{"compound": "Ru-Sn compound RuSn4", "space_group": "Ccce, #68", "system": "(110) face, 8.2 Å film", "method": "r²SCAN", "remark": "doubtful: the reference from which the result counts may be unsound", "surface energy [J/m2]": 0.81}
{"compound": "Ba5Se2S2Te", "space_group": "Cm, #8", "method": "LAK", "remark": "doubtful: it includes the strain energy of another functional's geometry", "energy of mixing from Ba5Se4Te and Ba5S4Te in the I4/m structure [meV/atom]": 4.062}